| Formula | Space group | System | Method | Remark | Result |
|---|---|---|---|---|---|
| trigonal In<sub>2</sub>Ga<sub>2</sub>Se<sub>3</sub>Te | P3m1 | +1% biaxial strain in the (0001) plane | LDA | - | strain-induced change in total energy 1.269 meV atom⁻¹; mean in-plane stress σ<sub>∥</sub> (positive = tensile) 0.727 GPa |
| cubic Ba<sub>2</sub>SnTiO<sub>6</sub> | Fm-3m | -2% biaxial strain in the (001) plane | rigid-ion Morse (force field) | - | strain-induced change in total energy 8.675 meV atom⁻¹; mean in-plane stress σ<sub>∥</sub> (positive = tensile) -5.376 GPa |
| Cd4TeSSe2 | P3m1, trigonal | (0001) in-plane biaxial strain of +1.5% | PBEsol | - | strain-induced change in total energy 2.882 meV atom⁻¹; mean in-plane stress σ<sub>∥</sub> (positive = tensile) 1.162 GPa |
| orthorhombic ZrTiGe<sub>2</sub> | Amm2 | -2% biaxial strain in the (001) plane | PET-MAD-S 1.6 (machine-learned potential) | - | strain-induced change in total energy 11.57 meV atom⁻¹; mean in-plane stress σ<sub>∥</sub> (positive = tensile) -5.584 GPa |
| orthorhombic Ba<sub>3</sub>HfTi<sub>2</sub>O<sub>9</sub> | Pmm2 | -2.4% biaxial strain in the (100) plane | PET-OMat-S (machine-learned potential) | - | strain-induced change in total energy 13.86 meV atom⁻¹; mean in-plane stress σ<sub>∥</sub> (positive = tensile) -7.012 GPa |
| cubic strontium titanate | - | -1% uniaxial strain along [001] | PBEsol | - | strain-induced change in total energy 1.222 meV atom⁻¹; applied uniaxial stress (σ > 0 for tension) -3.165 GPa |
| Sr2ZrRuO6 | I4/m | -2.4% biaxial strain in the (100) plane, other dimensions held | PBE | doubtful | strain-induced change in total energy 20.14 meV atom⁻¹ |
| tetragonal TiCoAgAl | P4mm | -3.6% biaxial strain in the (001) plane | EAM (force field) | doubtful: it relaxed to a cell whose proportions differ from the given one's by over 8% | strain-induced change in total energy 16.53 meV atom⁻¹; mean in-plane stress σ<sub>∥</sub> (positive = tensile) -5.042 GPa |
| orthorhombic Cu<sub>4</sub>In<sub>3</sub>Sn | Pmm2 | +2.4% uniaxial strain along [001], other dimensions held | MACE-MPA-0 (machine-learned potential) | - | strain-induced change in total energy 3.508 meV atom⁻¹; applied uniaxial stress (σ > 0 for tension) 2.439 GPa |
| rhombohedral BiSbSeTe<sub>2</sub> | R3m | +2.4% uniaxial strain along [0001], other dimensions held | PBE+D3(BJ) | - | strain-induced change in total energy 2.070 meV atom⁻¹; applied uniaxial stress (σ > 0 for tension) 0.989 GPa |
| tetragonal Ba<sub>2</sub>ZrTiO<sub>6</sub> | P4/mmm | +3% biaxial strain in the (001) plane, other dimensions held | rigid-ion Morse (force field) | - | strain-induced change in total energy 28.08 meV atom⁻¹; mean in-plane stress σ<sub>∥</sub> (positive = tensile) 9.915 GPa |
| rhombohedral Y<sub>2</sub>Ni<sub>2</sub>SiTe | R3m | -1% biaxial strain in the (0001) plane | PET-MAD-S 1.6 (machine-learned potential) | - | strain-induced change in total energy 1.751 meV atom⁻¹; mean in-plane stress σ<sub>∥</sub> (positive = tensile) -1.405 GPa |
| palmierite-type strontium orthovanadate | - | +2.4% uniaxial strain along [0001] | MACE-MPA-0 (machine-learned potential) | - | strain-induced change in total energy 3.492 meV atom⁻¹; applied uniaxial stress (σ > 0 for tension) 3.119 GPa |
| BaGeF6 | R-3m | +2.4% biaxial strain in the (0001) plane, other dimensions held | MACE-MPA-0 (machine-learned potential) | - | strain-induced change in total energy 4.990 meV atom⁻¹; mean in-plane stress σ<sub>∥</sub> (positive = tensile) 2.069 GPa |
| aluminum | - | -1% biaxial strain in the (001) plane | r2SCAN | doubtful | strain-induced change in total energy 2.256 meV atom⁻¹ |
| half-Heusler yttrium platinum bismuthide | - | +1.6% uniaxial strain along [001] | r2SCAN | - | strain-induced change in total energy 2.107 meV atom⁻¹; applied uniaxial stress (σ > 0 for tension) 1.797 GPa |
| monoclinic W<sub>3</sub>S<sub>5</sub>Se | Cm | +3% biaxial strain in the (001) plane | PET-OMat-S+D3(BJ) (machine-learned potential) | - | strain-induced change in total energy 25.28 meV atom⁻¹; mean in-plane stress σ<sub>∥</sub> (positive = tensile) 7.229 GPa |
| trigonal Ba<sub>2</sub>SrSi<sub>6</sub> | P-3m1 | -1.5% biaxial strain in the (10-10) plane | PET-OMAD-S (machine-learned potential) | - | strain-induced change in total energy 2.519 meV atom⁻¹; mean in-plane stress σ<sub>∥</sub> (positive = tensile) -1.141 GPa |
| TiW | Pm-3m | +1% biaxial strain in the (001) plane, other dimensions held | EAM (force field) | - | strain-induced change in total energy 5.324 meV atom⁻¹; mean in-plane stress σ<sub>∥</sub> (positive = tensile) 5.062 GPa |
| orthorhombic BaCuF<sub>4</sub> | Cmc2<sub>1</sub> | +3% biaxial strain in the (001) plane | MACE-MPA-0+D3(BJ) (machine-learned potential) | - | strain-induced change in total energy 5.030 meV atom⁻¹; mean in-plane stress σ<sub>∥</sub> (positive = tensile) 1.720 GPa |
| orthorhombic Ni<sub>6</sub>In<sub>2</sub>BiSb | Pmm2 | -0.5% biaxial strain in the (100) plane | PET-OMat-S (machine-learned potential) | - | strain-induced change in total energy 0.420 meV atom⁻¹; mean in-plane stress σ<sub>∥</sub> (positive = tensile) -0.847 GPa |
| monoclinic SiGe<sub>3</sub>O<sub>8</sub> | C2 | +3% uniaxial strain along [100], other dimensions held | CHGNet 0.3.0 (machine-learned potential) | - | strain-induced change in total energy 1.723 meV atom⁻¹; applied uniaxial stress (σ > 0 for tension) 1.242 GPa |
| monoclinic InCu<sub>3</sub>O<sub>2</sub> | P2 | +2.4% uniaxial strain along [100] | PET-MAD-S 1.6 (machine-learned potential) | - | strain-induced change in total energy 0.601 meV atom⁻¹; applied uniaxial stress (σ > 0 for tension) 0.557 GPa |
| ScAlNb2O8 | C222 | +2.4% biaxial strain in the (010) plane | PET-OMat-S (machine-learned potential) | - | strain-induced change in total energy 12.86 meV atom⁻¹; mean in-plane stress σ<sub>∥</sub> (positive = tensile) 6.560 GPa |
| MgScS2I | I-4m2 | +1.5% biaxial strain in the (001) plane | PET-MAD-S 1.6 (machine-learned potential) | - | strain-induced change in total energy 1.720 meV atom⁻¹; mean in-plane stress σ<sub>∥</sub> (positive = tensile) 0.634 GPa |
| tetragonal Ge<sub>3</sub>Si | P-4m2 | +1.5% uniaxial strain along [100] | PET-OMat-S (machine-learned potential) | - | strain-induced change in total energy 1.841 meV atom⁻¹; applied uniaxial stress (σ > 0 for tension) 1.701 GPa |
| wurtzite cadmium sulfide | P6<sub>3</sub>mc | +2.4% biaxial strain in the (0001) plane, other dimensions held | LDA | - | strain-induced change in total energy 12.13 meV atom⁻¹; mean in-plane stress σ<sub>∥</sub> (positive = tensile) 3.335 GPa |
| monoclinic Co<sub>3</sub>Ni<sub>2</sub>Si<sub>10</sub> | C2/m | +1.5% uniaxial strain along [010] | MACE-MPA-0 (machine-learned potential) | - | strain-induced change in total energy 1.720 meV atom⁻¹; applied uniaxial stress (σ > 0 for tension) 2.829 GPa |
| monoclinic Pb<sub>8</sub>Se<sub>7</sub>Te | C2/m | -2% biaxial strain in the (100) plane | MACE-MPA-0 (machine-learned potential) | - | strain-induced change in total energy 4.592 meV atom⁻¹; mean in-plane stress σ<sub>∥</sub> (positive = tensile) -1.196 GPa |
| trigonal InGa<sub>2</sub>PAs<sub>2</sub> | P3m1 | +2% uniaxial strain along [11-20] | PBE | - | strain-induced change in total energy 2.514 meV atom⁻¹; applied uniaxial stress (σ > 0 for tension) 1.672 GPa |
| trigonal CoNi<sub>2</sub>Si<sub>6</sub> | P-3m1 | -4.5% biaxial strain in the (0001) plane | PET-OMat-S (machine-learned potential) | - | strain-induced change in total energy 43.47 meV atom⁻¹; mean in-plane stress σ<sub>∥</sub> (positive = tensile) -12.96 GPa |
| tetragonal In<sub>5</sub>As<sub>4</sub>Sb | I-4m2 | +2.25% shear strain between [100] and [001] | PBEsol | - | strain-induced change in total energy 1.476 meV atom⁻¹; shear stress 0.719 GPa |